Simulation summary

r²SCAN+rVV10 run on Si(110):H with one H bonded to each outermost Si, reaction Si-H* + HfCl4 → Si-HfCl3* + HCl (ligand exchange on a hydrogen-ended surface), cell cross-section 1.25 nm² parallel to the surface (remark: not checked against measurements) finished: activation barrier (from the adsorbed state) = 2.10 eV, transition-state energy (relative to the separated reactants) = 1.73 eV, reverse barrier (from the adsorbed products) = 0.32 eV, overall barrier (largest rise from any state to a later one, desorption included) = 2.10 eV
transition-state theory on RPBE with r²SCAN+rVV10's prefactor run on a single Al adatom on bare NiAl(110) (remark: the same calculation in r2SCAN+rVV10 missed its lab check on barriers) finished: rate per path of hopping in the second easiest direction (25 °C) = 8200 s⁻¹, rate per path of hopping in the second easiest direction (100 °C) = 460000 s⁻¹, rate per path of hopping in the second easiest direction (250 °C) = 4.5e+07 s⁻¹, rate per path of hopping in the second easiest direction (400 °C) = 5.7e+08 s⁻¹
LAK on r²SCAN geometries run on non-crystalline Ga₂O₃, O atom (bonded to 3 Ga at 1.81 to 2.02 Å), defect-free quenched configuration #1 (remark: such values missed their lab check; a learned potential made the glass) finished: quadrupole coupling C_Q of ¹⁷O = 4.97 MHz
ωB97M-V/C-PCM//B3LYP-D4 run on F⁻ attack on an In(OH)₂(H₂O)-OIn(OH)₂(H₂O) cluster representing In₂O₃ with In–O bond rupture in aqueous medium, explicit solvation by 3 further H2O, 1 mol dm⁻³ etchant, mechanism in which the metal first coordinates the new ligand (remark: this method missed its lab check; the change with temperature is unreliable; the metal has fewer neighbors than in many solids, so may react far more easily than its film; the metal may hold too few waters; ωB97M-V's barriers on metals are below measured ones; forms with a further bridge, which can be much lower, were left out) finished: log10 of the Eyring rate per bond in s⁻¹ (80 °C, 1 mol/L of etchant) = 8.8
LAK on r²SCAN geometries run on amorphous multicomponent oxide with In, Ga and Zn cations in a mole ratio of 4:2:3, In atom (with a share of the trapped electrons; neighbours O at 2.12, 2.24, 2.30, 2.47 and 2.52 Å; nearest metal In at 3.07 Å; 2.64 Å from the defect) at interstitial H (charge -1; as a hydroxyl; nearest metals In at 2.3 Å, Zn at 2.5 Å, In at 2.6 Å, Zn at 2.8 Å and In at 2.9 Å) (remark: such values missed their lab check, which had only other elements; a learned potential made the glass; metals trap two of the electrons, and in HSE06 such forms are almost never as stable as charge +1; includes a lasting rearrangement of the glass) finished: quadrupole coupling C_Q of ¹¹⁵In = -267 MHz, field-gradient asymmetry η = 0.21
r²SCAN ΔSCF on r²SCAN+rVV10 geometries run on bare α-Al2O3(0001), surface Al atom (bonded to 5 O; 1.5 Å below the adsorbate-free surface's top heavy atom) beside reacted SiHMe3 (split into C2H7Si (on Al and O) and CH3 (on Al)), coverage 0.73 per nm² (remark: its lab check passed, but had no case like this; other products may be lower) finished: core-level Al 2p3/2 binding-energy shift (relative to the substrate's own line) = 0.28 eV, initial-state part of the Al 2p3/2 shift (relative to the substrate's own line) = 0.15 eV, final-state (screening) part of the Al 2p3/2 shift (relative to the substrate's own line) = 0.13 eV
r²SCAN+rVV10 run on a-SiO₂ (1 OH per 6 Si, Si₃₆O₇₅H₆ supercell), one CH4 molecule, most stable site in a single supercell, center 3.34 Å from the nearest unperturbed host atom, shortest guest–host distance d(H–H) = 2.57 Å, static (remark: the glass is a bond-switching model) finished: harmonic wavenumber of the guest with the glass held still (highest mode) = 3130 cm-1, harmonic wavenumber of the guest with the glass held still (2nd highest mode) = 3120 cm-1, harmonic wavenumber of the guest with the glass held still (3rd highest mode) = 3120 cm-1, harmonic wavenumber of the guest with the glass held still (4th highest mode) = 3000 cm-1, harmonic wavenumber of the guest with the glass held still (5th highest mode) = 1540 cm-1, harmonic wavenumber of the guest with the glass held still (6th highest mode) = 1540 cm-1
LAK on r²SCAN geometries run on Bi-doped SnO₂ (P42/mnm, 4.17% of Sn sites substituted, 1.1×10²¹ cm⁻³), periodic dopants in charge state q = 0, undoped lattice parameters from r2SCAN, w/o SOC (remark: not checked against measurements; its carriers are neither clearly free nor bound) finished: computed gap between the doped cell's filled and empty bands (at the sampled k-points) = 0.106 eV
transition-state theory on r²SCAN+rVV10 (no better than guessing on published processes) run on bare Mo(110) versus amorphous HfO2 with 6.7 OH per nm², initial uptake of MoO2Cl2 after the inhibitor 3-hexyne (100 Pa; a layer with a one-molecule gap in each cell wherever it stays), precursor at 10 Pa (remark: this method missed its lab check on sticking probabilities; first steps on ideal surfaces, not a film's selectivity; one patch of a glass that a learned potential made; this approach missed its lab check on selectivity; uptake on Mo(110) may be too high) finished: log10 of the uptake rate on Mo(110) over that on HfO2 (250 °C) = 0.0, log10 of the uptake rate on Mo(110) over that on HfO2 (400 °C) = 0.0, log10 of the uptake rate on Mo(110) over that on HfO2 (550 °C) = 0.0
ωB97M-V/SMD//B3LYP-D4 run on Ge–Si bond oxidation in Ge(OH)₂F-SiH₃ (SiGe cluster model) by aqueous H₂O₂, stepwise oxidation mechanism, 3 additional explicit waters, etchant concentration 1 mol/L (remark: this method missed its lab check) finished: electronic energy of the reactant complex relative to the separated reactants = -37.2 kJ/mol, electronic energy of the first intermediate relative to the separated reactants (with the bond whole) = -26.7 kJ/mol, electronic energy of the second transition state relative to the separated reactants (Ge-Si breaks and H transfer) = -14.6 kJ/mol, electronic energy of the second intermediate relative to the separated reactants (with the bond broken and nothing in its place) = -86.9 kJ/mol, electronic energy of the third transition state relative to the separated reactants (H transfer) = -88.3 kJ/mol, electronic energy of the third intermediate relative to the separated reactants (with the bond broken and nothing in its place) = -101.8 kJ/mol
r²SCAN ΔSCF on r²SCAN+rVV10 geometries run on clean Ru(0001) surface, N atom (in H3N2; bonded to H and N, and to 2 Ru of the surface) of the adsorbed product of the step N2H4 → NHNH2* + H* (N2H4 dissociates at a bond to H), θ = 0.99 nm⁻² (remark: not checked against measurements; the product may have lower forms) finished: core-level N 1s binding-energy shift (relative to N bonded to 2 H and N in gaseous N2H4, after adding the adsorbate-free surface's work function) = -1.69 eV, initial-state part of the N 1s shift (relative to N bonded to 2 H and N in gaseous N2H4, after adding the adsorbate-free surface's work function) = 2.61 eV, final-state (screening) part of the N 1s shift (relative to N bonded to 2 H and N in gaseous N2H4, after adding the adsorbate-free surface's work function) = -4.30 eV
ωB97X-D3(BJ) run on reactant complex of the gas-phase reaction HfCpCl3 + Si(OH)3(Si(OH)3) → Hf(Si(OH)3)CpCl2 + SiCl(OH)3, singlet; second reactant: a molecular model of an oxygen vacancy, which is an Si-Si bond; surface modeled: silica finished: entropy at 298 K and 1 bar relative to the separated reactants = -232.2 J/(mol K), Hf-O distance (shorter additional bond between the two reactants) = 2.31 Å, Hf-O Mayer bond order (shorter additional bond between the two reactants) = 0.40, Hf-O distance (longer additional bond between the two reactants) = 2.34 Å, Hf-O Mayer bond order (longer additional bond between the two reactants) = 0.33, total Hirshfeld charge on the first reactant's atoms = -0.21 e
transition-state theory on r²SCAN+rVV10 run on O-MoO₂Cl*-bearing amorphous TiO₂ surface with 4.1 OH per nm², made by O-H* + MoO₂Cl₂ → O-MoO₂Cl* + HCl, reaction MoO2Cl* + H2 → MoHO2* + HCl, lateral cell area 1.46 nm², under 10 Pa of gas (remark: not checked against measurements; one patch of a glass that a learned potential made; the precursor's own reaction is doubtful) finished: log10 of the net rate per site in s⁻¹, ignoring competing reactions (150 °C) = -12.6, log10 of the net rate per site in s⁻¹, ignoring competing reactions (250 °C) = -9.7, log10 of the net rate per site in s⁻¹, ignoring competing reactions (350 °C) = -7.8, log10 of the net rate per site in s⁻¹, ignoring competing reactions (450 °C) = -6.4
RPBE//r²SCAN+rVV10 run on AlN(0001) surface with three quarters of its outermost Al atoms capped by NH₂ and the remainder by NH₃, etch step *Al + *NH2 + HF(g) + NH3(g) → *Al-F + NH3(g) + NH3(g) (HF turning NH2 into NH3, with NH3 as the proton's relay), computational cell spanning 1.00 nm² in the surface plane (remark: not checked against measurements; the polar slab has an unscreened field) finished: activation barrier (from the adsorbed state) = 1.93 eV, transition-state energy (relative to the separated reactants) = 1.38 eV, reverse barrier (from an intermediate) = 0.44 eV
rev-vdW-DF2//r²SCAN+rVV10 run on bare wz-ZnO(101̄0), reaction Zn(HCOO)2* + 2 H* (on O) → Zn vacancy holding 2 H + Zn(HCOO)2(g) at a top Zn atom (originally bonded to 3 O), simulation cell with a 1.34 nm² cross-section parallel to the surface (remark: not checked against measurements; a state may be metastable) finished: desorption energy of the etch product = 3.16 eV
DFT-r2SCAN run on low-density a-InGaZnO₄ (ρ = 4.75 g/cm³), O atom (bonded to 1 In, 1 Ga and 1 Zn; 3.06 Å from the defect) at an O vacancy (charge 0; the missing O was bonded to 2 In and 1 Ga; nearest metals In at 1.7 Å, Ga at 1.7 Å, In at 1.8 Å, Zn at 3.4 Å and In at 3.8 Å) (remark: not checked against measurements; a learned potential made the glass; with the core hole its sign may differ) finished: initial-state O 1s binding-energy shift (relative to its element's mean in the defect-free film) = -0.71 eV, initial-state O 1s binding-energy shift (relative to the same atom without the defect) = -0.09 eV
transition-state theory on r²SCAN+rVV10 run on α-cristobalite SiO2(101) with 4.9 single silanols per nm², reaction C3H9OSi* + H* → C3H10OSi at a full inhibitor layer of (dimethylamino)trimethylsilane (bound by SiMe3(NMe2) + H* → SiC3H9* + C2H7N; 2.5 per nm²), 1.63 nm² cell (remark: this method missed its lab check on layers' densities and losses; no saddle was found) finished: log10 of the net rate per site in s⁻¹, ignoring competing reactions (150 °C) = -43.0, log10 of the net rate per site in s⁻¹, ignoring competing reactions (250 °C) = -31.3, log10 of the net rate per site in s⁻¹, ignoring competing reactions (350 °C) = -23.3, log10 of the net rate per site in s⁻¹, ignoring competing reactions (450 °C) = -17.6
r²SCAN+rVV10 run on amorphous Si₄₆N₃₂C₂₆H₂₈ (SiCN:H, [H] = 21 at.%), reaction Si-C + NH3 → Si-NH2 + H-C of one molecule with one Si-C bond, lowest-lying among such bonds considered (remark: this method missed its lab check on reaction energies; the glass is a bond-switching model; this glass's gap and easiest reactions may be those of defects) finished: reaction energy (from the free gas and the empty glass, negative if favourable) = -1.09 eV
transition-state theory on CCSD(T)//PBE0-D3(BJ) run on the gas-phase reaction In(iPr)3 → InH(iPr)2 + propene (remark: not checked against measurements) finished: log10 of the high-pressure rate constant in s⁻¹ (200 °C) = -3.6, log10 of the high-pressure rate constant in s⁻¹ (300 °C) = -0.8, log10 of the high-pressure rate constant in s⁻¹ (400 °C) = 1.2
DFT-HSE06 run on orthorhombic hafnium(IV) oxide (HfO₂) (Pca2₁), Si_{Hf}, ground-state structure at each charge state q (remark: not checked against measurements) finished: change in formation energy at a hydrostatic volume change of -1.5% (charge 0) = -73 meV, change in formation energy at a hydrostatic volume change of +1.5% (charge 0) = 34 meV, change in formation energy at -2% biaxial strain in the (001) plane (charge 0) = -158 meV, change in formation energy at +2% biaxial strain in the (001) plane (charge 0) = -153 meV, change in formation energy at -1% strain under uniaxial stress along [100] (charge 0) = 67 meV, change in formation energy at +1% strain under uniaxial stress along [100] (charge 0) = -97 meV
r²SCAN+rVV10 run on unsupported (011) nanosheet comprising 8 cationic layers of orthorhombic Pca21-ZrO₂, polar along c, each face carrying 1 NH₃ per 38 Å² surface cell (remark: not checked against measurements; it may have no barrier to the lower form; only metastable) finished: mean cation Bader charge in cation layer 7 (counted from the polarization's positive face) = 2.67 e, mean cation Bader charge in cation layer 8 (counted from the polarization's positive face) = 2.64 e
r²SCAN+rVV10 run on amorphous Si₃N₄ with surface densities of 4.3 NH₂ and 4.3 NH per nm², (cyclopentadienyl)tris(dimethylamido)hafnium adsorbed on a full inhibitor layer of pivalic acid (bound by tBuCOOH + NH2* → C5H9O2* + NH3; 3.4 per nm²), less one molecule per cell,, cell footprint 1.16 nm² (remark: one patch of a glass that a learned potential made; the slab has a lower form) finished: shortest distance from the molecule's H to an inhibitor's H = 2.07 Å, height of the precursor's Hf above the undisturbed layer's top heavy atom = 1.8 Å, net Bader charge of the adsorbed molecule = 0.01 e
transition-state theory with Eckart tunneling on PBE0-D3(BJ)//ωB97X-D3(BJ) run on gas-phase reaction CH3CH2SH + SiH(NH2)3 → H2 + Si(NH2)3(SCH2CH3), second reactant: a molecular model of a hydride on nitride; surface modeled: silicon nitride (remark: not checked against measurements) finished: log10 of the rate constant in cm³ molecule⁻¹ s⁻¹ (100 °C, high-pressure limit) = -34.5, log10 of the rate constant in cm³ molecule⁻¹ s⁻¹ (200 °C, high-pressure limit) = -30.5, log10 of the rate constant in cm³ molecule⁻¹ s⁻¹ (300 °C, high-pressure limit) = -27.9, log10 of the rate constant in cm³ molecule⁻¹ s⁻¹ (400 °C, high-pressure limit) = -26.1
collision-limit rate theory on PBE0-D3(BJ)//ωB97X-D3(BJ) run on homogeneous gas-phase protolytic reaction between ScBr₃ and CH₃OH producing Sc(CH₃O)Br₂ and HBr (remark: the same calculation in ωB97M-V missed its lab check on rates; no saddle was found, and the real rate may be far lower; the pair may be trapped as a complex) finished: log10 of an upper bound on the rate constant in cm³ molecule⁻¹ s⁻¹ (100 °C, high-pressure limit) = -11.1, log10 of an upper bound on the rate constant in cm³ molecule⁻¹ s⁻¹ (200 °C, high-pressure limit) = -10.7, log10 of an upper bound on the rate constant in cm³ molecule⁻¹ s⁻¹ (300 °C, high-pressure limit) = -10.5, log10 of an upper bound on the rate constant in cm³ molecule⁻¹ s⁻¹ (400 °C, high-pressure limit) = -10.3
ωB97X-D3(BJ) run on the gas-phase reaction HfCpCl3 + Si(OH)(CH3)(OSiH3)2 → Hf(OSi(CH3)(OSiH3)2)Cl3 + CpH, second reactant: a molecular model of a silanol beside a methyl; surface modeled: a low-k organosilicate finished: Hf-C distance (reacting bond in the first reactant) = 2.47 Å, Hf-C Mayer bond order (reacting bond in the first reactant) = 1.82, Hirshfeld charge on the Hf in the first reactant = 0.56 e, H-O distance (reacting bond in the second reactant) = 0.96 Å, H-O Mayer bond order (reacting bond in the second reactant) = 0.93
DFT-r2SCAN run on B-ditantalum pentoxide (C2/c), Ga_{Ta} finished: Bader charge of the Ga atom (defect charge 0) = 2.07 e, Bader charge of the Ga atom (defect charge -1) = 2.07 e, Bader charge of the Ga atom (defect charge -2) = 2.07 e
optB88-vdW//rev-vdW-DF2 run on *HCO → *CH + *O over Ir(111) (remark: the same calculation in rev-vdW-DF2 missed its lab check) finished: activation barrier from the adsorbed reactant = 1.48 eV
ωB97M-V/SMD//B3LYP-D4 run on the third transition state in the aqueous cleavage of the Si-N bond of Si(NHSiH3)2F-NHSiH3 (a cluster model of silicon nitride) by HF2⁻ with NH4⁺, 3 further explicit waters, etchant at 1 mol/L, its parts already together, associative path; at this point: Si-N breaks finished: Si-N Wiberg bond order (bond to the leaving group) = 0.13, intrinsic atomic orbital charge on the central Si = 1.91 e, intrinsic atomic orbital charge on the leaving N = -0.99 e
DFT (LDA) run on rocksalt-structured GaN with substitutional Y at a cation fraction of 4.17%, 0 GPa, Ga₄₆Y₂N₄₈ quasirandom supercell, single configuration (remark: not checked against measurements) finished: lattice constant a = 4.217 Å
DFT-r2SCAN run on Heusler Rh₂CuSn (Fm3̄m) (remark: not checked against measurements) finished: squared Drude plasma energy = 26.0 eV²
RPBE ΔSCF on r²SCAN+rVV10 geometries run on adsorbate-free (111) surface of CoSi₂ with Si/Co/Si as its top three atomic layers, C atom (bonded to 3 H and C) of intact adsorbed BuSH, θ = 0.91 nm⁻² (remark: its lab check passed, but had no case like this; the hole is probably overscreened in this small cell) finished: core-level C 1s binding energy (from the Fermi level, calibrated to one measured line) = 284.96 eV
RPBE//rev-vdW-DF2 run on the reaction CHC(O)O* → CO2* + CH* on Rh(211) finished: activation barrier from the adsorbed reactant = 0.79 eV